DFT results

| compound | space group | functional | result |
|---|---|---|---|
| KTl$_{2}$TiBr$_{6}$ | P-1 | r²SCAN+U+rVV10 | number of electrons in occupied 3p states per K atom 6.0; centroid of the occupied K 3p PDOS (E$_{VBM}$ = 0) -13.11 eV; number of electrons in occupied 6s states per Tl atom 2.0; centroid of the occupied Tl 6s PDOS (E$_{VBM}$ = 0) -4.23 eV; number of electrons in occupied 6p states per Tl atom 0.8; number of electrons in occupied 3d states per Ti atom 2.4 |
| Pd$_{5}$ZnIn$_{4}$ | P4/mmm | r2SCAN meta-GGA | number of electrons in occupied 5p states per In atom 2.1; occupied In 5p band centre relative to E$_{F}$ -3.94 eV |
| Y$_{8}$CuAs$_{3}$Te$_{4}$ | R-3m | r²SCAN+rVV10 | number of electrons in occupied 4d states per Y atom 2.1; number of electrons in occupied 3d states per Cu atom 9.7; occupied Cu 3d band centre relative to E$_{F}$ -3.24 eV; number of electrons in occupied 4s states per As atom 1.5; occupied As 4s band centre relative to E$_{F}$ -11.24 eV; number of electrons in occupied 4p states per As atom 4.0 |
| Tl$_{3}$OAt | P6$_{3}$/mmc | r²SCAN+rVV10 | number of electrons in occupied 6s states per Tl atom 1.7; centroid of the occupied Tl 6s PDOS (E$_{VBM}$ = 0) -4.30 eV; number of electrons in occupied 6p states per Tl atom 0.9; centroid of the occupied Tl 6p PDOS (E$_{VBM}$ = 0) -3.01 eV; number of electrons in occupied 2p states per O atom 4.9; centroid of the occupied O 2p PDOS (E$_{VBM}$ = 0) -2.14 eV |
| ordered Ba$_{0.5}$Sr$_{0.5}$CaIn | P-3m1 | r2SCAN meta-GGA | number of electrons in occupied 5p states per Ba atom 6.0; occupied Ba 5p band centre relative to E$_{F}$ -14.10 eV; number of electrons in occupied 5s states per In atom 1.7; occupied In 5s band centre relative to E$_{F}$ -5.01 eV; number of electrons in occupied 5p states per In atom 3.5; occupied In 5p band centre relative to E$_{F}$ -0.85 eV |
| Rb$_{2}$(HF)(BF$_{4}$)F | Cm | r2SCAN meta-GGA | number of electrons in occupied 2p states per F atom 5.6; centroid of the occupied F 2p PDOS (E$_{VBM}$ = 0) -2.18 eV |
| Mg$_{2}$In$_{9}$Bi | P4/mmm | r2SCAN meta-GGA | number of electrons in occupied 5s states per In atom 1.3; occupied In 5s band centre relative to E$_{F}$ -4.78 eV; number of electrons in occupied 5p states per In atom 2.0; occupied In 5p band centre relative to E$_{F}$ -3.46 eV; number of electrons in occupied 6s states per Bi atom 1.8; occupied Bi 6s band centre relative to E$_{F}$ -10.70 eV |
| Rb6Si2OS6 | P21/c | r²SCAN+rVV10 | number of electrons in occupied 4p states per Rb atom 6.0; centroid of the occupied Rb 4p PDOS (E$_{VBM}$ = 0) -10.13 eV; number of electrons in occupied 3p states per Si atom 1.9; centroid of the occupied Si 3p PDOS (E$_{VBM}$ = 0) -6.06 eV; number of electrons in occupied 2p states per O atom 5.1; centroid of the occupied O 2p PDOS (E$_{VBM}$ = 0) -4.36 eV |